Calculated properties

- Si vacancy near the HfO<sub>2</sub>/Si(001) interface, 0.3 Å into the Si from interface 2, the lower (001) face of Si against HfO2, at a site bonded to 2 O + 2 Si, Fermi level at the VBM of Si, against Si: HISS (remark: one site in one model; includes a wider rearrangement of the stack; not checked against measurements) formation energy (charge +2) 0.77 eV, formation energy (charge 0) 1.37 eV, formation energy (charge -1) 2.96 eV